## Ru self-diffusion along the coincidence interface of Ru(0001) with bcc Ta(110), near-coincidence match 6:5, rotated through 19.5°, Ta layer strained in plane by 0.2% and -1.8%
DFT-PBEsol results
remark: the same calculation in r2SCAN missed its lab check; an idealized interface; metastable, as the host can rebuild around the defect
E_vf of Ru: 2.11 eV